First-principles data

amino-functionalized HfO2(001) (monoclinic phase, μ-NH2 coverage 3.8/nm², μ-OH coverage 3.8/nm²), reaction Ru(EtCp)2 → Ru(EtCp)* + EtCp* (Ru(EtCp)2 = bis(ethylcyclopentadienyl)ruthenium), in-plane cell area 1.06 nm² | optB88-vdW//r²SCAN+rVV10 (remark: not checked against measurements; the slab has a lower form) | reaction energy (from the separated reactants to the adsorbed products, with the surface annealed): 1.73 eV